formula & case & functional & result \\
\hline
first transition state in the aqueous cleavage of the Si-N bond of Si(NHSiH3)2(NH2)-NHSiH3 (a cluster model of silicon nitride) by HF with H3O⁺ & 3 further explicit waters, etchant at 1 mol/L, its parts already together, associative path; at this point: Si-F forms and 3 H transfers & B3LYP-D4/C-PCM & Si-N distance (bond to the leaving group) 1.703 Å; magnitude of the imaginary frequency 126 cm-1; Si-F distance (forming bond) 2.445 Å; angle between the forming bond and the bond to the leaving group 84 degrees \\
fifth intermediate in the aqueous cleavage of the Si-N bond of Si(NH2)2(OH)-NHSiH3 (a cluster model of silicon nitride) by HF2⁻ with NH4⁺ & 3 further explicit waters, etchant at 1 mol/L, its parts already together, associative path; at this point: adduct & B3LYP-D4/C-PCM & Si-N distance (bond to the leaving group) 1.996 Å \\
the second transition state in the aqueous cleavage of the Si-N bond of Si(OH)3-NH2 (a cluster model of silicon nitride) by HCl & 3 further explicit waters, etchant at 1 mol/L, its parts already together, associative path; at this point: Si-N breaks & B3LYP-D4/C-PCM & Si-N distance (bond to the leaving group) 2.608 Å; magnitude of the imaginary frequency 131 cm-1 \\
second transition state of Si-N bond breaking during aqueous etching of SiCN with HF (modeled by the Si(NH2)3-N(CH3)SiH3 cluster) & 3 further explicit waters, etchant at 1 mol/L, associative path; at this point: H transfer & B3LYP-D4/C-PCM & Si-N distance (bond to the leaving group) 1.851 Å; magnitude of the imaginary frequency 465 cm-1 \\
fourth intermediate in the aqueous cleavage of the Si-N bond of SiF3-N(SiH3)2 (a cluster model of silicon nitride) by water (helped by H2SO4) & 3 further explicit waters, etchant at 1 mol/L, its parts already together, associative path; at this point: adduct & B3LYP-D4/C-PCM & Si-N distance (bond to the leaving group) 1.982 Å; Si-O distance (new bond) 1.647 Å; angle between the new bond and the bond to the leaving group 88 degrees \\
the first intermediate in the aqueous cleavage of the Si-N bond of Si(OH)3-NHSiF3 (a cluster model of silicon nitride) by HF with H3O⁺ & 3 further explicit waters, etchant at 1 mol/L, its parts already together, associative path; at this point: adduct & B3LYP-D4/C-PCM & Si-N distance (bond to the leaving group) 1.746 Å; Si-F distance (new bond) 1.715 Å; angle between the new bond and the bond to the leaving group 91 degrees \\
the third intermediate in the aqueous cleavage of the Si-N bond of Si(NHSiH3)2F-NHSiH3 (a cluster model of silicon nitride) by HF with HCl & 3 further explicit waters, etchant at 1 mol/L, its parts already together, associative path; at this point: adduct & B3LYP-D4/C-PCM & Si-N distance (bond to the leaving group) 1.962 Å; Si-O distance (new bond) 1.868 Å; angle between the new bond and the bond to the leaving group 88 degrees \\
second intermediate in the aqueous cleavage of the Si-N bond of Si(NH2)F2-N(SiH3)2 (a cluster model of silicon nitride) by F⁻ & 3 further explicit waters, etchant at 1 mol/L, associative path; at this point: adduct & B3LYP-D4/C-PCM & Si-N distance (bond to the leaving group) 1.829 Å; Si-O distance (new bond) 1.743 Å; angle between the new bond and the bond to the leaving group 94 degrees \\
fourth transition state in the aqueous cleavage of the Si-N bond of Si(OH)3-NHSiH3 (a cluster model of silicon nitride) by water (helped by NH3) & 3 further explicit waters, etchant at 1 mol/L, associative path; at this point: Si-N breaks & B3LYP-D4/C-PCM & Si-N distance (bond to the leaving group) 2.344 Å; magnitude of the imaginary frequency 152 cm-1 \\
first transition state in the aqueous cleavage of the Si-N bond of Si(NHSiH3)2(NH2)-NH2 (a cluster model of silicon nitride) by water (helped by H2PO4⁻) & 3 further explicit waters, etchant at 1 mol/L, associative path; at this point: Si-O forms & B3LYP-D4/C-PCM & Si-N distance (bond to the leaving group) 1.870 Å; magnitude of the imaginary frequency 74 cm-1; Si-O distance (forming bond) 2.188 Å; angle between the forming bond and the bond to the leaving group 79 degrees \\
the fourth transition state in the aqueous cleavage of the Si-N bond of Si(NH2)2F-NHSiH3 (a cluster model of silicon nitride) by water (helped by H2PO4⁻) & 3 further explicit waters, etchant at 1 mol/L, associative path; at this point: H transfer & B3LYP-D4/C-PCM & Si-N distance (bond to the leaving group) 1.746 Å; magnitude of the imaginary frequency 961 cm-1 \\
second intermediate in the aqueous cleavage of the Si-N bond of SiF3-NHSi(OH)3 (a cluster model of silicon nitride) by HF with H3O⁺ & 3 further explicit waters, etchant at 1 mol/L, its parts already together, associative path; at this point: adduct & B3LYP-D4/C-PCM & Si-N distance (bond to the leaving group) 1.943 Å \\
second intermediate in the aqueous cleavage of the Si-N bond of Si(OH)3-NH2 (a cluster model of silicon nitride) by water (helped by ethylenediamine) & 3 further explicit waters, etchant at 1 mol/L, associative path; at this point: adduct & B3LYP-D4/C-PCM & Si-N distance (bond to the leaving group) 2.009 Å \\
the first intermediate in the aqueous cleavage of the Si-N bond of Si(NH2)3-N(CH3)SiH3 (a cluster model of SiCN) by acid hydrolysis with H3O⁺ & 3 further explicit waters, etchant at 1 mol/L, associative path; at this point: adduct & B3LYP-D4/C-PCM & Si-N distance (bond to the leaving group) 1.744 Å; Si-O distance (new bond) 1.919 Å; angle between the new bond and the bond to the leaving group 92 degrees \\
first intermediate in the aqueous cleavage of the Si-N bond of Si(NH2)2F-NHSiH3 (a cluster model of silicon nitride) by HF with H3PO4 & 3 further explicit waters, etchant at 1 mol/L, its parts already together, associative path; at this point: adduct & B3LYP-D4/C-PCM & Si-N distance (bond to the leaving group) 1.714 Å \\
the first transition state in the aqueous cleavage of the Si-N bond of SiF3-N(SiH3)2 (a cluster model of silicon nitride) by H3PO4 & 3 further explicit waters, etchant at 1 mol/L, associative path; at this point: Si-O forms & B3LYP-D4/C-PCM & Si-N distance (bond to the leaving group) 1.688 Å; magnitude of the imaginary frequency 55 cm-1; Si-O distance (forming bond) 2.447 Å; angle between the forming bond and the bond to the leaving group 80 degrees \\
sixth transition state in the aqueous cleavage of the Si-N bond of Si(NH2)3-NH2 (a cluster model of silicon nitride) by HF with acetic acid & 3 further explicit waters, etchant at 1 mol/L, its parts already together, associative path; at this point: Si-N breaks & B3LYP-D4/C-PCM & Si-N distance (bond to the leaving group) 2.849 Å; magnitude of the imaginary frequency 123 cm-1 \\
the gas-phase reaction Si(CH3)3(NHSi(CH3)3) + cyclo[NHSiH2NHSiH2] → Si(CH3)3(NHSiH2NHSiH2NHSi(CH3)3) & second reactant: a molecular model of a silazane ring of two Si; surface modeled: silicon nitride & ωB97X-D3(BJ) & Si-N distance (broken bond, in the product) 4.01 Å; Si-N Mayer bond order (broken bond, in the product) 0.02; Si-N distance (shorter new bond in the product) 1.72 Å; Si-N Mayer bond order (shorter new bond in the product) 1.10; Si-N distance (longer new bond in the product) 1.74 Å; Si-N Mayer bond order (longer new bond in the product) 1.04 \\
first transition state in the aqueous cleavage of the Si-N bond of Si(NH2)2-NH in the ring Si(NH2)2NH(SiH2NH)2 (a cluster model of silicon nitride) by water (helped by H3PO4) & 3 further explicit waters, etchant at 1 mol/L, associative path; at this point: Si-O forms & B3LYP-D4/C-PCM & Si-N distance (bond to the leaving group) 1.714 Å; magnitude of the imaginary frequency 84 cm-1; Si-O distance (forming bond) 2.297 Å; angle between the forming bond and the bond to the leaving group 87 degrees \\
transition state of the gas-phase reaction Hf(N(CH3)2)4 + cyclo[NHSiH2NHSiH2] → Hf(NHSiH2NHSiH2N(CH3)2)(N(CH3)2)3 & singlet path, step 2 of 2; second reactant: a molecular model of a silazane ring of two Si; surface modeled: silicon nitride & ωB97X-D3(BJ) & Si-N distance (bond that the reaction forms) 1.97 Å; Si-N Mayer bond order (bond that the reaction forms) 0.62 \\
transition state 1 of the aqueous Si(NH2)2F-NHSiH3 + H3PO4 reaction (Si-N cleavage, silicon nitride cluster model) & 2 further explicit waters, etchant at 1 mol/L, associative path; at this point: Si-O forms & B3LYP-D4/C-PCM & Si-N distance (bond to the leaving group) 1.687 Å; magnitude of the imaginary frequency 60 cm-1; Si-O distance (forming bond) 2.842 Å; angle between the forming bond and the bond to the leaving group 78 degrees \\
third intermediate in the aqueous cleavage of the Si-N bond of Si(NH2)F2-NH2 (a cluster model of silicon nitride) by HF2⁻ & 3 further explicit waters, etchant at 1 mol/L, associative path; at this point: adduct & B3LYP-D4/C-PCM & Si-N distance (bond to the leaving group) 1.980 Å \\
the second transition state in the aqueous cleavage of the Si-N bond of Si(CH3)3-NHSiH3 (a cluster model of SiCN) by OH⁻ & 3 further explicit waters, etchant at 1 mol/L, associative path; at this point: Si-N breaks and H transfer & B3LYP-D4/C-PCM & Si-N distance (bond to the leaving group) 2.130 Å; magnitude of the imaginary frequency 1086 cm-1 \\
second transition state in the aqueous cleavage of the Si-N bond of Si(OH)2-NH in the ring Si(OH)2NH(SiH2NH)3 (a cluster model of silicon nitride) by OH⁻ & 3 further explicit waters, etchant at 1 mol/L, associative path; at this point: H transfer & B3LYP-D4/C-PCM & Si-N distance (bond to the leaving group) 1.845 Å; magnitude of the imaginary frequency 607 cm-1 \\